silver (Ag) [No. 225], glide on (110) with slip vector 1/2[1-10]; r2SCAN (remark: not checked against measurements); γ_us (normal relaxation only): 418 mJ/m²; normalised shear displacement at the peak of the γ-line, out-of-plane relaxation only: 0.5; ideal shear strength (atoms relaxed only normal to the slip plane): 4.67 GPa